RPBE//rev-vdW-DF2 predicts that the reaction CoCp(CO)2* → Co(CO)2* + (Cp)* on Si-terminated CoSi2(111) precovered with 6.1 I per nm² (1.49 nm² surface supercell) (remark: the layer rearranges into a higher form than its reference, and a lower one may exist; the search may have missed a lower arrangement of the layer; a lower path may have been missed; only an estimate, as no saddle converged; DFT didn't follow the whole path; the reactant is unbound in this method, so this means little) has an activation energy from the adsorbed reactant of 3.61 eV.
LAK ΔSCF on r2SCAN geometries predicts that a Ga atom (neighbours O at 1.78, 1.82, 1.87 and 1.95 Å; nearest metal Ga at 2.75 Å; 2.37 Å from the defect) at an O vacancy (charge +2; the missing O was bonded to 1 In and 2 Ga; nearest metals Ga at 2.4 Å, In at 2.5 Å, Ga at 2.5 Å, Zn at 2.9 Å and Zn at 3.3 Å) in amorphous phase of In-Ga-Zn-O with 1:3:2 cation stoichiometry (remark: not checked against measurements; a learned potential made the glass; without the cell's charged background, about 0.2 eV higher per unit of positive charge) has a Ga 2p chemical shift in binding energy, referenced to the average of all Ga sites in the defect-free film of 0.43 eV.
harmonic transition-state theory on RPBE//rev-vdW-DF2 gives the reaction Ni(dmap)* → Ni* + dmap* on Al-terminated Ni2Al3(10-11) (dmap: 1-dimethylamino-2-propoxide) (remark: an earlier saddle may be higher) a log10 kf(200 °C) in s⁻¹ of 2.4, a log10 kf(300 °C) in s⁻¹ of 4.2, a log10 kf(400 °C) in s⁻¹ of 5.4 and a log10 of the reverse rate constant in s⁻¹ at 300 °C, per site at unit coverages of 6.7.
RPBE gives an N dangling bond (backed by three Ga) near the interface of Al2SiO5 on GaN(0001) (1.1 Å into the GaN from interface 2, the N face, (000-1), of GaN against Al2SiO5, total charge 0, reaction: N-H + H′2 → N-H′ + HH′) (remark: one path at one site in one model; not checked against measurements) a reactant-state energy measured from the neutral passivated site and a gas-phase H2 molecule at infinite separation of 1.69 eV, a transition-state energy relative to the isolated neutral passivated site and gas-phase H2 of 3.20 eV and an E_final − [E(isolated neutral passivated site) + E(H2, gas)] of 1.69 eV.
r2SCAN molecular dynamics gives the recoil ejection of GeCl from the surface of chlorine-terminated Si0.5Ge0.5 (100) in the 2×1 reconstruction with singly capped dimer atoms (kick 50° from the outward normal at a random open azimuth to the group GeCl as a whole, which has 2 Ge-Ge and 1 Ge-Si bonds to the surface and whose Ge lies 2.05 Å below the highest atom, 1.22 nm² cell at 0 K, one trajectory after a recoil of 8.153 eV) a normal kinetic energy of GeCl at 22.01 fs of 2.75 eV, a normal kinetic energy of GeCl at 48.74 fs of 1.56 eV, a normal kinetic energy of GeCl at 77.84 fs of 1.30 eV, a normal kinetic energy of GeCl at 111.41 fs of 1.23 eV, a normal kinetic energy of GeCl at 149.15 fs of 1.16 eV and a normal kinetic energy of GeCl at 180.83 fs of 1.17 eV.
RPBE on r2SCAN+rVV10 geometries gives a shorted capacitor of polar (Pca21) ZrO2 (001) between Ti-ended TiN(111) electrodes (8 cation planes thick, rock-salt TiN strained to fit the film, abrupt single-domain model, polarization counted from cubic fluorite, with 1/2 N added for each outermost cation at its top interface, polarized toward the top interface) (remark: not checked against measurements; includes any change in the interface's reconstruction) an energy relative to the stoichiometric interface (N2 reference at 0 K, uncorrected) of -3.24 eV per N added.
r2SCAN+rVV10 predicts that a ferroelectric Pca2_1 Hf0.5Zr0.5O2(001) film sandwiched between Ti-terminated TiN(111) electrodes under short-circuit conditions (8 cation planes thick, ordered alloy, rock-salt TiN strained to fit the film, abrupt single-domain model, polarization counted from cubic fluorite, polarized from bottom to top, with one O vacancy between cation planes 2 and 3 from the bottom, on a site that is threefold in the bulk, one per 79 Å², neutral cell, planes counted from the interface that the polarization points away from) (remark: not checked against measurements; the film became distorted at an interface) has a layer-averaged cation Bader charge (cation layer 1) of 2.19 e, a layer-averaged cation Bader charge (cation layer 2) of 2.54 e, a layer-averaged cation Bader charge (cation layer 3) of 2.60 e, a layer-averaged cation Bader charge (cation layer 4) of 2.67 e, a layer-averaged cation Bader charge (cation layer 5) of 2.67 e and a layer-averaged cation Bader charge (cation layer 6) of 2.64 e.
RPBE + transition-state theory with a kT/h prefactor predicts that V_O near the SiO2/4H-SiC interface, polar (0001) and (000-1) faces (3.5 Å into the amorphous SiO2 from interface 1, the Si face, (0001), of 4H-SiC against SiO2, total charge 0, reaction: Si-Si + NH3 → Si-NH2 + H-Si) (remark: one path at one site in one model; the bonds that change differ from those named; more than one step, with one saddle converged; not checked against measurements) has a base-10 logarithm of the zero-point-corrected forward rate in s⁻¹ at 125 °C of -35.3, a base-10 logarithm of the zero-point-corrected forward rate in s⁻¹ at 400 °C of -15.4, a base-10 logarithm of the reverse rate constant (s⁻¹) including zero-point energy at 125 °C of -35.4 and a base-10 logarithm of the reverse rate constant (s⁻¹) including zero-point energy at 400 °C of -15.5.
r2SCAN+rVV10 gives the reaction O-SnI3* + H2O → O-SnI2(OH)* + HI (co-reactant's ligand exchange; following O-H* + SnI4 → O-SnI3* + HI; the grafted Sn is bonded to one O and one OH of the surface) on hydroxylated rutile SnO2(110), with 4.7 terminal OH and 4.7 bridging OH per nm² (1.29 nm² cell) (remark: sensitive to the slab's thickness) a ΔZPE_ads (pre-reaction state) of 0.10 eV and a change in zero-point energy from isolated reactants to isolated products of -0.08 eV.
PBEsol on HSE06 geometries gives a Ca-on-Ga substitution (CaGa) in GaN (charge +1, spin 1, about Cs symmetry, nucleus: Ca with 4 N at 2.19 to 2.26 Å, part of the defect, 2.26 Å from the atom with the most spin) a net spin within the atom's Voronoi cell of 0.056 electrons.
transition-state theory on RPBE//r2SCAN+rVV10 predicts that the etch step *Y + *OH + HF(g) + H2O(g) → *Y-F + H2O(g) + H2O(g) (HF turning OH into H2O, with H2O as the proton's relay) on hydroxylated bixbyite Y2O3(111), with 3.1 bridging OH per nm² (surface unit cell of 1.94 nm²) (remark: not checked against measurements; a lower path may exist) has a log10 of the unimolecular rate constant in s⁻¹ at 25 °C, adsorbed state to transition state of 3.3, a log10 of the unimolecular rate constant in s⁻¹ at 250 °C, adsorbed state to transition state of 7.3 and a log10 of the unimolecular rate constant in s⁻¹ at 600 °C, adsorbed state to transition state of 9.4.
HSE06 on r2SCAN+rVV10 geometries gives polar orthorhombic ZrO2 (S.G. 29, Pca21), 1.56% O site vacancies, uncompensated ((001) orientation, 0% equibiaxial strain, Zr32O63 simulation cell, homogeneous switching through the tetragonal (T) phase) a calculated band gap (at the transition state) of 2.26 eV.
HSE06 on r2SCAN geometries predicts that an O atom (bonded to 2 In and 2 Ga; 2.37 Å from the defect) at interstitial H (charge -1; as H on metal; nearest metals Zn at 1.7 Å, Ga at 1.8 Å, In at 2.6 Å, Ga at 3.0 Å and Zn at 3.0 Å) in amorphous In-Ga-Zn oxide (In:Ga:Zn = 2:1:3) (remark: such values missed their lab check; a learned potential made the glass; usually not the lowest form at this charge; the sign means little, as η is near 1) has a ¹⁷O C_Q of 2.86 MHz.
DFT-HSE06 gives an Al–Al defect pair (AlZr–AlZr) in monoclinic ZrO2 (charge -1, spin 1/2, about C1 symmetry, nucleus: Al with 6 O at 1.88 to 2.01 Å, part of the defect, 1.92 Å from the atom with the most spin) (remark: this charge is never the stable one; the isotropic part lacks core polarization) an isotropic component of the aluminum-27 hyperfine interaction of -21.1 MHz and a b(²⁷Al) = (A∥ − A_iso)/2 of 1.07 MHz.
vdW-DF2 gives adsorbed HBr on bare Re(0001) (associative (non-dissociative) adsorption at 0.95 nm⁻²) (remark: the same calculation in r2SCAN+rVV10 missed its lab check; at best metastable, as a reacted form is lower in r2SCAN+rVV10) an energy of adsorption, negative when adsorption is favorable of -0.23 eV.
DFT-r2SCAN predicts that 1.4×10²¹ cm⁻³ Sn-doped InAlP2 (P-4m2 host, Al-site dopant fraction 12.5%) (non-SOC calculation, ordered alloy host at its undoped r2SCAN lattice constants, periodic neutral impurity array) (remark: not checked against measurements; its carriers are neither clearly free nor bound) has an energy of the conduction valley at 0.21 of the way from Γ to Z relative to the band edge in the undoped host of 0.133 eV, a change on doping of the conduction-band valley energy at 0.21 from Γ to Z relative to EC of -0.059 eV, a R electron valley energy relative to the conduction band bottom in the undoped host of 0.264 eV and a change upon doping in the energy offset of the R conduction valley from the CBM of 0.043 eV.
RPBE//rev-vdW-DF2 gives the reaction Co(EtCp)2(g) + 5 (CH3)3CNH2(g) → Co(s) + 5 CH3C(CH2)NH2(g) + 19/2 C2H4(g) (remark: this method missed its lab check, putting depositions too far uphill) an electronic contribution to the reaction energy of 8.08 eV, a Gibbs free energy of reaction at 200 °C and 1 bar partial pressure of each gas of 0.24 eV, a Gibbs free energy of reaction at 300 °C and 1 bar partial pressure of each gas of -1.22 eV and a Gibbs free energy of reaction at 400 °C and 1 bar partial pressure of each gas of -2.66 eV.
r2SCAN+rVV10 predicts that NO/porous graphene (one molecule, free-standing sheet, one C6 ring removed, 6 rim atoms with one H each) (remark: r2SCAN+rVV10 missed its lab check on the few such cases measured; a lower site may be missing) has a ΔE‡ for passage through the sheet from the physisorption well of 1.43 eV.
harmonic transition-state theory on optB88-vdW//rev-vdW-DF2 predicts that TaF5* → TaF4* + F* on H-precovered, Al-terminated Al3Ta(110) (17.2 H/nm²) (1.4 nm² surface supercell) (remark: the same calculation in rev-vdW-DF2 missed its lab check on clean surfaces' barriers; the surface itself rearranges; the search may have missed a lower arrangement of the layer; may include a further rebuilding of the surface; any barrier to entering the layer is left out; may be too fast, as any rise to the separated fragments isn't counted) has a log10 of the probability of reaction per impinging gas molecule at 300 °C, provided the layer does not block it of 0.0.
DFT-r2SCAN predicts that Cu in an interstitial site at the (10-11) twin boundary of WC-structured TaN (1 solute atom per 0.90 nm²) (remark: not checked against measurements) has an E_seg at the most stable site, relative to a bulk TaN interstitial site (negative = bound) of -2.90 eV.
HSE06 ΔSCF on r2SCAN geometries gives an O atom (neighbours Ga at 1.81 Å (which has 4 O), Zn at 1.96 Å (5 O), In at 2.11 Å (6 O)) in amorphous phase of In-Ga-Zn-O with 1:3:6 cation stoichiometry (non-defective cell, melt-quench realization 6) (remark: not checked against measurements; a learned potential made the glass) an O 1s chemical shift in binding energy, referenced to the average of all O sites in the defect-free film of -0.35 eV.
DD-PBE0 on HSE06 geometries gives an Y–Cu defect pair (Y_Hf–Cu_i) in monoclinic HfO2 (charge -1, spin 1/2, about C1 symmetry, nucleus: Hf with 7 O at 2.04 to 2.26 Å, 4.28 Å from the atom with the most spin) (remark: this charge is never the stable one) a net spin within the atom's Voronoi cell of 0.018 electrons.
rev-vdW-DF2//r2SCAN+rVV10 gives the removal of one surface atom as SiS(g) on initially bare Si(100), with buckled dimers (p(2×2)), after adsorbing 1.7 S per nm² (1.18 nm² cell) (remark: not checked against measurements; an upper bound) a removal energy of the most easily removed site found, with surface species providing any ligands of 4.06 eV.
r2SCAN+rVV10 gives the reaction S(g) → S(surface) on rearranged form of bare C54-TiSi2(001), after adsorbing 7.7 S per nm² (1.57 nm² cell) (remark: not checked against measurements; a rebuilt layer, which a real surface needn't reach) a mean ΔE_rxn from zero up to this coverage of -4.98 eV.